With r2SCAN meta-GGA, we obtain for V4GaGe [P4/mmm] a formation energy per atom of -0.31 eV/atom.

With r2SCAN+rVV10, we obtain for C10H6O4 [P21/c] a formation energy per atom of -0.23 eV/atom.